Sb4PTe5, sheet, close pair; GGA-PBE (remark: doubtful); pairwise interaction energy ΔE_int (positive = repulsive) 0.128 eV
AsSe7Sn2Ti2 [Cm], close pair; r2SCAN+rVV10 (remark: doubtful: it includes the strain energy of another functional's geometry); pairwise interaction energy ΔE_int (positive = repulsive) -0.545 eV
Na4Cu2Ti2S7Cl [Pmm2], middle pair; r²SCAN (remark: doubtful: the cells may differ in a second way, such as a distortion that only some of them made, so their differences needn't come from the stated change); pairwise interaction energy ΔE_int (positive = repulsive) 0.052 eV
In3N13Sc6Si2Y6 [Cm], close pair; GGA-PBEsol; pairwise interaction energy ΔE_int (positive = repulsive) -3.399 eV
C7NSi8 [Fmm2], close pair; GGA-PBEsol (remark: doubtful); pairwise interaction energy ΔE_int (positive = repulsive) 0.443 eV
PSi7 [R-3m], far pair; GGA-PBEsol; pairwise interaction energy ΔE_int (positive = repulsive) 0.045 eV
As7Ga7InSe [P1], middle pair; GGA-PBEsol; pairwise interaction energy ΔE_int (positive = repulsive) 0.166 eV
Ag2Cd3Hg10Te15 [C2], middle pair; r²SCAN (remark: doubtful); pairwise interaction energy ΔE_int (positive = repulsive) 0.100 eV
BiSi15 [P-1], close pair; GFN1-xTB (tight binding); pairwise interaction energy ΔE_int (positive = repulsive) -0.030 eV
Ge3PSi12 [P1], close pair; r²SCAN (remark: doubtful); pairwise interaction energy ΔE_int (positive = repulsive) 0.489 eV
ordered Hf6AsS9.5Se1.5 [R3], middle pair; r2SCAN+D3(BJ); pairwise interaction energy ΔE_int (positive = repulsive) -0.112 eV
Ge3PSi8 [Cm], close pair; MACE-MPA-0 (machine-learned potential); pairwise interaction energy ΔE_int (positive = repulsive) 0.376 eV